Calculated properties

TASK run on an N vacancy near the interface of Al2O3 on GaN(0001), 1.5 Å into the GaN from interface 1, the Ga face, (0001), of GaN against Al2O3 (remark: one site in one model; one charge is only metastable; the defect moves or rebonds away from this site; includes a wider rearrangement of the stack; the same calculation in HSE06 missed its lab check) finished: (+1/0) charge transition level above the VBM of GaN = 3.39 eV
r²SCAN run on a-InGaZnO4 (cooling rate 3 K/ps), In atom (bonded to 5 O; to 6 O without the defect; 2.35 Å from the defect) at an O vacancy (charge +2; the missing O was bonded to 3 In; nearest metals In at 2.2 Å, In at 2.3 Å, In at 2.4 Å, Zn at 2.8 Å and Ga at 3.4 Å) (remark: not checked against measurements; a learned potential made the glass; includes a lasting rearrangement of the glass; without the cell's charged background, about 0.2 eV higher per unit of positive charge; with the core hole its sign may differ) finished: ΔEB(In 1s, initial state) with respect to the pristine-film In average = 0.28 eV, initial-state In 1s core-level binding energy shift relative to the same atom in the defect-free structure = 0.68 eV
r²SCAN run on cubic boron nitride(110) in F-43m, 19.1 Å slab model cleaved across an interlayer gap of 1.28 Å, relaxed with (1×1) periodicity, each face ending in B and N, N atom 1.24 Å deeper than the atom nearest the vacuum finished: atomic displacement along the outward surface normal from the bulk-truncated position = 0.03 Å, lateral atomic relaxation from the bulk-truncated position = 0.02 Å, Bader charge = -2.26 e, minimum N-B distance = 1.51 Å
CCSD(T) with measured sublimation enthalpies run on the reaction Ru(PF3)5(g) + 5/2 O2(g) → Ru(s) + 5 POF3(g) finished: reaction enthalpy ΔH at T = 298 K = -13.20 eV
PBE0-D3(BJ)//ωB97X-D3(BJ) run on the product complex of the gas-phase protolysis Ni(CH2CHCH2)Cp + CH3OH → Ni(CH2CHCH2)(CH3O) + CpH, singlet (remark: not checked against measurements) finished: 298 K enthalpy referenced to the isolated reactants = 61.5 kJ mol⁻¹
r²SCAN run on Σ7 (111) twist grain boundary in diamond-cubic C (remark: not checked against measurements) finished: interfacial energy of the grain boundary = 3.320 J m⁻², excess volume normalized by grain boundary area = 0.14 Å
TASK run on interstitial H near the interface between nitrided SiO2 and the polar faces of 4H-SiC, 4.9 Å into the 4H-SiC from interface 1, the Si face, (0001), of 4H-SiC against nitrided SiO2, bonded to 1 C + 1 Si at charge +1, bonded to 2 Si at charge -1 (remark: one site in one model; shallow levels aren't counted; its depth differs with its charge) finished: thermodynamically stable charge state with EF at the 4H-SiC valence band maximum = 1 e, equilibrium charge state at EF = EC in 4H-SiC = -1 e
a collision-limit estimate on PBE0-D3(BJ) run on the gas-phase reaction CdF → Cd + F (remark: not checked against measurements) finished: log10 of the upper-bound first-order rate constant (s⁻¹) in the high-pressure limit at 200 °C = -13.0, log10 of the upper-bound first-order rate constant (s⁻¹) in the high-pressure limit at 300 °C = -8.2, log10 of the upper-bound first-order rate constant (s⁻¹) in the high-pressure limit at 400 °C = -4.8